At the HSE06 level, Ti on Ga's site in zinc-blende GaAs (F-43m) (charge -1, spin 1, about Td symmetry, nucleus: As with 3 Ga at 2.42 to 2.43 Å and 1 Ti at 2.54 Å, 2.54 Å from the atom with the most spin, mean of 4 alike) (remark: the isotropic part lacks core polarization; in a test radical the isotropic part was over 25% off the all-electron value) shows a smallest-magnitude principal value of the ⁷⁵As hyperfine tensor of -44.3 MHz, an intermediate-magnitude principal value of the ⁷⁵As hyperfine tensor of -44.3 MHz and a principal HFCC A(⁷⁵As), greatest in magnitude of -49.1 MHz.